{"formula": "freestanding HfO2 membrane with (110) faces and 6 cation layers, derived from the tetragonal P42/nmc polymorph", "case": "indices for (a, b, c) = (3.6, 3.6, 5.2) Å, 2 H2O(ads) per 26 Å² on each side", "xc": "one-shot HSE06 on r2SCAN+rVV10 orbitals and geometries", "remark": "not checked against measurements; it may have no barrier to the lower form; the bare film was held to its symmetry; sensitive to the arrangement of H; only metastable", "change in ionisation energy from the bare film (from the bulk band edge, mean of both faces) [eV]": -2.35}